## strontium metatantalate (C2/m, no. 12)
r2SCAN results
remark: doubtful
reciprocal of the direction-averaged inverse hole effective mass: 1.274 m_0

## K$_2$CAs$_2$ (I4/mmm, no. 139)
r2SCAN results
reciprocal of the direction-averaged inverse hole effective mass: 0.667 m_0

## niobium(V) chloride (P6$_3$/mmc, no. 194)
HSE06+D3 results
remark: doubtful
reciprocal of the direction-averaged inverse hole effective mass: 4.984 m_0

## Al5Sb3Se3 (Pmm2), +1.6% uniaxial strain along [010]
PBEsol results
reciprocal of the direction-averaged inverse hole effective mass: 0.260 m_0
strain energy: 1.440 meV per atom
uniaxial stress (tension positive): 1.046 GPa

## GeClBr (C2/m), at 6 GPa
r2SCAN+rVV10 results
reciprocal of the direction-averaged inverse hole effective mass: 0.769 m_0

## Tl$_2$TeO$_2$F$_4$ (I4/m, no. 87)
HLE16 results
reciprocal of the direction-averaged inverse hole effective mass: 1.651 m_0

## BaIn$_2$Te$_4$ (I422, no. 97)
PBEsol results
reciprocal of the direction-averaged inverse hole effective mass: 0.271 m_0

## C$_2$H$_{12}$Ga$_2$N$_2$ (P2$_1$/c, no. 14), P = 8 GPa
r2SCAN+rVV10 results
reciprocal of the direction-averaged inverse hole effective mass: 1.441 m_0

## Al$_3$As$_2$Sb (P31m, no. 157)
PBEsol results
reciprocal of the direction-averaged inverse hole effective mass: 0.248 m_0

## Na2CaGe (Fm-3m)
OFR2 results
remark: doubtful: the gap is so narrow that the bands may be inverted
reciprocal of the direction-averaged inverse hole effective mass: 0.086 m_0

## Rb$_3$TcO$_4$ (I$\bar{4}$2m, no. 121), uniaxially strained by +2% along [100], zero transverse strain
r2SCAN results
remark: doubtful
reciprocal of the direction-averaged inverse hole effective mass: 6.014 m_0

## ordered In$_{0.2}$Al$_{0.8}$As$_{0.2}$P$_{0.2}$Sb$_{0.6}$ (P1, no. 1), P1 configuration, 80% heteroatomic pairs
LAK results
reciprocal of the direction-averaged inverse hole effective mass: 0.250 m_0